First-principles data

At the r2SCAN + T-matrix and Boltzmann transport level, niobium on the gallium site in GaN (charge state +1, 1 unpaired electron, free-carrier scattering neglected, directionally averaged) (remark: this method missed its lab check on dopants that give free carriers; the defect's scattering is probably a little low; leaves out scattering by the defect's spin or reorientation) shows a lattice contribution to the thermal conductivity at 300 K with 1 × 10¹⁷ defects per cm³ of 240 W/m·K, a phonon thermal conductivity at 300 K and a defect density of 1 × 10¹⁸ cm⁻³ of 232 W/m·K, a lattice thermal conductivity at 300 K for a defect concentration of 1 × 10¹⁹ cm⁻³ of 194 W/m·K, a κ$_L$ at 300 K with 1 × 10²⁰ defects/cm³ of 103 W/m·K and a phononic thermal conductivity at 300 K with 1 × 10²¹ defects per cubic centimetre of 30.8 W/m·K.
At the r2SCAN + T-matrix and Boltzmann transport level, manganese on the silicon site in 4H-CSi (4H polytype, quasi-cubic Si site, q = -1, spin moment 4 μ$_B$, defect density 1e20 cm⁻³, without phonon-carrier scattering, isotropic average) (remark: this method missed its lab check on dopants that give free carriers; the defect's scattering is probably a little low; leaves out scattering by the defect's spin or reorientation; rough, as its electronic state depends on the k-points; sensitive to a small gap between the defect's levels) shows a lattice thermal conductivity at 300 K with defect scattering from force-constant changes only of 197 W/m·K.
According to HSE06 (partly with r2SCAN force constants) + T-matrix and Boltzmann transport, iron on the indium site in GaInO$_4$Zn (R3m, rhombohedral) (ordered cell, q = +1, 4 unpaired spins, no phonon-electron scattering, isotropic average) (remark: the same calculation in r2SCAN missed its lab check on dopants that give free carriers; the defect's scattering is probably a little low; leaves out scattering by the defect's spin or reorientation; the change in the bonds probably reaches beyond the atoms calculated; the real, disordered material conducts heat much less well) has a lattice contribution to the thermal conductivity at 300 K with 1 × 10¹⁷ defects per cm³ of 24.6 W/m·K, a phonon thermal conductivity at 300 K and a defect density of 1 × 10¹⁸ cm⁻³ of 24.6 W/m·K, a lattice thermal conductivity at 300 K for a defect concentration of 1 × 10¹⁹ cm⁻³ of 24.1 W/m·K, a κ$_L$ at 300 K with 1 × 10²⁰ defects/cm³ of 21.0 W/m·K and a phononic thermal conductivity at 300 K with 1 × 10²¹ defects per cubic centimetre of 12.9 W/m·K.
According to PBEsol (partly with r2SCAN force constants) + T-matrix and Boltzmann transport, bromine on the oxygen site in β-Ga$_2$O$_3$ (C2/m, monoclinic) (O site (CN = 3, two octahedral Ga neighbors), defect charge +1, defect density 1e20 cm^-3, carrier scattering of phonons excluded, mean over crystal directions) (remark: the same calculation in r2SCAN missed its lab check on dopants that give free carriers; the defect's scattering is probably a little low) has a lattice thermal conductivity at 300 K with defect scattering from force-constant changes only of 14.3 W/m·K.
At the HSE06 (partly with r2SCAN force constants) + T-matrix and Boltzmann transport level, gallium on the silicon site in beta-N$_4$Si$_3$ (charge state 0, 1 unpaired electron, defect density 1e20 cm⁻³, isotropic average) (remark: the same calculation in r2SCAN missed its lab check; leaves out scattering by the defect's spin or reorientation; may not be converged in the phonon mesh; this method makes the pure crystal's conductivity far too high) shows a lattice thermal conductivity at 300 K with defect scattering from the mass difference only of 127 W/m·K and a lattice thermal conductivity at 300 K with defect scattering from force-constant changes only of 115 W/m·K.
At the r2SCAN + T-matrix and Boltzmann transport level, interstitial Na in C (Fd-3m) (charge -1, no free-carrier scattering) (remark: this method missed its lab check on dopants that give free carriers) shows a lattice contribution to the thermal conductivity at 300 K with 1 × 10¹⁷ defects per cm³ of 2320 W/m·K, a phonon thermal conductivity at 300 K and a defect density of 1 × 10¹⁸ cm⁻³ of 2120 W/m·K, a lattice thermal conductivity at 300 K for a defect concentration of 1 × 10¹⁹ cm⁻³ of 1280 W/m·K and a κ$_L$ at 300 K with 1 × 10²⁰ defects/cm³ of 476 W/m·K.
At the HSE06 (partly with r2SCAN force constants) + T-matrix and Boltzmann transport level, copper on the boron site in BN (F$\bar{4}$3m, cubic) (charge state -1, 1 unpaired electron, free-carrier scattering neglected) (remark: the same calculation in r2SCAN missed its lab check on dopants that give free carriers; the defect's scattering is probably a little low; leaves out scattering by the defect's spin or reorientation; rough, as it's largely extrapolated to long waves; rough, as its electronic state depends on the k-points; the force constants are rough) shows a phononic thermal conductivity at 300 K with 1 × 10²¹ defects per cubic centimetre of 79.0 W/m·K.
According to r2SCAN + T-matrix and Boltzmann transport, gold on the germanium site in zinc-blende GeSi (F$\bar{4}$3m, cubic) (ordered model, q = +1, n$_{def}$ = 1×10²⁰ cm⁻³, without phonon-carrier scattering) (remark: this method missed its lab check on dopants that give free carriers; rough, as its electronic state depends on the k-points; the real, disordered material conducts heat much less well) has a lattice thermal conductivity κ$_L$ at 300 K for a boundary mean free path of 20 nm of 6.53 W/m·K, a lattice thermal conductivity κ$_L$ at 300 K for a boundary mean free path of 100 nm of 11.1 W/m·K and a lattice thermal conductivity κ$_L$ at 300 K for a boundary mean free path of 1000 nm of 14.4 W/m·K.